[r2SCAN-D4//ωB97X-D3(BJ)] gaseous AsH2(OSiMe3), name: (trimethylsiloxy)arsine (remark: not checked against measurements): vertical ionization potential = 9.21 eV, adiabatic ionization potential = 8.61 eV, electron affinity E(optimized neutral) − E(optimized anion) = 0.20 eV, E(neutral) − E(anion) at the anion's equilibrium geometry = 1.95 eV
[B2GP-PLYP-D3(BJ)//ωB97X-D3(BJ)] gaseous SiCl2Br, name: bromodichlorosilyl radical (remark: not checked against measurements): vertical ionization potential = 8.94 eV, electron affinity (vertical) = 1.92 eV, electron affinity E(optimized neutral) − E(optimized anion) = 2.92 eV, E(neutral) − E(anion) at the anion's equilibrium geometry = 3.71 eV
[CCSD(T)//ωB97X-D3(BJ)] gaseous Ti(NH2)4, name: tetraamidotitanium (remark: not checked against measurements): vertical ionization potential = 9.00 eV, adiabatic ionization potential = 8.14 eV, electron affinity E(optimized neutral) − E(optimized anion) = 0.13 eV, E(neutral) − E(anion) at the anion's equilibrium geometry = 0.69 eV
[PBE0-D3(BJ)//ωB97X-D3(BJ)] gaseous SiMe2(OMe)2, name: dimethoxydimethylsilane (remark: not checked against measurements): vertical ionization potential = 9.65 eV, adiabatic ionization potential = 9.08 eV